First-principles data

At the DFT-LDA level, KNi2TeSe [Cmcm, #63] (remark: doubtful: it includes the strain energy of another functional's geometry) shows an alloy formation enthalpy from the I4/mmm parent compounds KNi2Te2 and KNi2Se2 of -0.676 meV/atom.